1. ZnSr2TeO6 in C2/m, No. 12, chlorine substituting for oxygen (Cl(O)) (5-fold site), site fraction 1/24: r²SCAN+D3(BJ)-ATM energy of substitution 3.43 eV
2. ThSi2-type yttrium disilicide in I41/amd, No. 141, hafnium substituting for yttrium (Hf(Y)), site fraction 1/10: PBEsol energy of substitution 1.37 eV
3. magnesium orthogermanate in Fd-3m, No. 227, tellurium substituting for magnesium (Te(Mg)), site fraction 1/16: HSE06 energy of substitution 9.69 eV
4. InTi2N MAX phase, niobium substituting for titanium (Nb(Ti)), site fraction 1/16: PBEsol energy of substitution 0.94 eV
5. RaAl2Te4 in I422, Y substituting for Ra, 1 in 4: PBEsol (remark: doubtful) energy of substitution 1.89 eV
6. HgSbP in P3m1, No. 156, sulfur substituting for phosphorus (S(P)), site fraction 1/24: GAM (remark: doubtful: it includes the strain energy of another functional's geometry) energy of substitution 0.49 eV
7. half-Heusler NiTiSb, platinum substituting for nickel (Pt(Ni)), site fraction 1/8: HSE06 (remark: doubtful: it includes the strain energy of another functional's geometry) energy of substitution -0.54 eV
8. W2Ta2S7Te in P3m1, No. 156, bismuth substituting for sulfur (Bi(S)) (site 5 of 7), site fraction 1/21: BEEF-vdW (remark: doubtful: it includes the strain energy of another functional's geometry) energy of substitution 2.25 eV
9. HgAg2GeSSe3 in Cm, No. 8, gallium substituting for germanium (Ga(Ge)), site fraction 1/4: MS0 (remark: doubtful: it includes the strain energy of another functional's geometry) energy of substitution -0.39 eV
10. Na3ScF6 in P21/c, Se substituting for F (site 1 of 3), 1 in 24: r²SCAN+rVV10 energy of substitution 6.46 eV
11. kesterite copper zinc tin sulphide, arsenic substituting for zinc (As(Zn)), site fraction 1/4: PBEsol energy of substitution 3.03 eV
12. In2GaSe3 in C2/m, Pb substituting for Ga, 1 in 6: r²SCAN+D3(BJ) energy of substitution 1.12 eV